compound  symmetry  system  theory  strain component in the direction normal to (0001) [%]
Ca2 Fe1 La1 O6  R-3  (0001)-plane biaxial strain: -3.6%  GGA-PBE  2.877
ordered Mg<sub>0.75</sub>Zn<sub>0.25</sub>O  R-3m  (0001)-plane biaxial strain: -2%  GGA-PBE  0.913
Bi2 Mn1 Te4  R-3m  (0001)-plane biaxial strain: +3%  rev-vdW-DF2  -3.337
Sb2Se2Te  R-3m  -2% biaxial strain in the (0001) plane  PBE+D3(BJ)  2.182
scandium aluminate (ScAlO<sub>3</sub>)  R3c  (0001)-plane biaxial strain: +1.6%  LDA  -1.296
ordered Ge<sub>0.875</sub>Si<sub>0.125</sub>C  P3m1  (0001)-plane biaxial strain: +1.6%  rev-vdW-DF2  -0.882
ordered Cd<sub>0.4</sub>Hg<sub>0.4</sub>Zn<sub>0.2</sub>Te  R3m  (0001)-plane biaxial strain: +0.75%  GGA-PBE  -0.528
Ba1 Te3 Ti1  P6<sub>3</sub>/mmc  (0001)-plane biaxial strain: +2%  r²SCAN  -1.077
Nb1 S3 Te1 W1  P3m1  (0001)-plane biaxial strain: -3%  PBE+D3(BJ)  1.842
ordered InAs<sub>0.5</sub>P<sub>0.5</sub>  P3m1  (0001)-plane biaxial strain: -1%  r²SCAN  0.517
BiSbTe2  P3m1  +1.2% biaxial strain in the (0001) plane  PBE+D3(BJ)  -1.317
Co1 Rh1  P3m1  (0001)-plane biaxial strain: -1.2%  GGA-PBEsol  0.768
Mn1 S8 Ta4  P6<sub>3</sub>/mmc  (0001)-plane biaxial strain: -1.2%  GGA-PBE  0.515
S4 V1 Zr1  P-6m2  (0001)-plane biaxial strain: -1%  PBE+D3(BJ)  0.499
Ni1 Ru3  P-6m2  (0001)-plane biaxial strain: +1%  GGA-PBE  -0.577
B2 Lu1 Ru3  P6/mmm  (0001)-plane biaxial strain: +1.5%  r²SCAN  -0.961
Ge6 Si3 Sn5  R3m  (0001)-plane biaxial strain: -0.5%  GGA-PBEsol  0.225
potassium tellurite (K<sub>2</sub>TeO<sub>3</sub>)  P-3  (0001)-plane biaxial strain: -4.5%  GGA-PBEsol  3.246
GeSi9  R3m  -1.5% biaxial strain in the (0001) plane  GGA-PBE  0.618
ordered W<sub>0.25</sub>Mo<sub>0.75</sub>N  P3m1  (0001)-plane biaxial strain: -1.6%  LDA  0.950
ordered Hg<sub>0.25</sub>Zn<sub>0.75</sub>S<sub>0.5</sub>Te<sub>0.5</sub>  P3m1  (0001)-plane biaxial strain: -1.5%  GGA-PBEsol  0.966
Mo1 Se3 Te1 Zr1  P3m1  (0001)-plane biaxial strain: -1.6%  r2SCAN+rVV10  0.885
Br1 I1 Pb1  P3m1  (0001)-plane biaxial strain: +1.6%  rev-vdW-DF2  -1.838
ordered LiZnP<sub>0.5</sub>As<sub>0.5</sub>  R3m  (0001)-plane biaxial strain: +1.2%  GGA-PBE  -0.504
ZrTiS2Se2  P3m1  -2% biaxial strain in the (0001) plane  PBE+D3(BJ)  1.385
wurtzite magnesium telluride  P6<sub>3</sub>mc  (0001)-plane biaxial strain: -0.75%  GGA-PBE  0.632
ordered MoS<sub>1.25</sub>Se<sub>0.75</sub>  P3m1  (0001)-plane biaxial strain: -2%  rev-vdW-DF2  0.888
ordered FeCo<sub>2</sub>In<sub>0.5</sub>Al<sub>0.5</sub>  R-3m  (0001)-plane biaxial strain: +2.4%  GGA-PBEsol  -1.492
C2 Hf3 N3 Zr2  R3m  (0001)-plane biaxial strain: +1.6%  GGA-PBE  -0.956
bismuth monotelluride (BiTe)  P-3m1  (0001)-plane biaxial strain: -1%  PBE+D3(BJ)  1.127
RuCo3Si8  R-3m  -1.2% biaxial strain in the (0001) plane  r²SCAN  0.974
Na6S5O  P31m  -1% biaxial strain in the (0001) plane  GGA-PBEsol  0.311